CSi₁₃ in R3, no. 146 | DFT (r2SCAN) | harmonic average of the effective mass of holes over crystal directions 0.292 mₑ | G_VRH 76.99 GPa | aggregate Young's modulus Y (VRH) 186.1 GPa | elastic stiffness constant C11 217.3 GPa | elastic stiffness constant C12 54.75 GPa